formula	space group	theory	energy of formation [eV/atom]
LaAgMgAl4	P4/mmm, no. 123	r2SCAN meta-GGA	-0.16